formula; case; method; length of the newly formed Si-Si bond in the product [Å]; new Si-H bond length in the product [Å]
H-terminated Si(001)-(2×1) with rebonded SB steps; reaction SiH2(g) + H* → SiH3* (insertion in a surface bond) at a surface Si atom that is rebonded to a step, A = 4.73 nm² per surface cell; r2SCAN+rVV10; 2.34; 1.49